With r2SCAN+rVV10, we obtain for a surface O atom (bonded to In, and to Zr of the adsorbate; 0.6 Å above the adsorbate-free surface's top heavy atom) beside the adsorbed product of the step O-H* + ZrCp(NMe2)3 → O-Zr(C5H5)(NMe2)2* + HNMe2 on hydroxylated bixbyite In2O3(111), with 3.4 bridging OH per nm² (coverage 0.56 per nm²) (remark: the product may have lower forms) an internuclear distance of the oxygen-indium bond of 2.12 Å and a surface–adsorbate O–Zr bond length of 1.85 Å.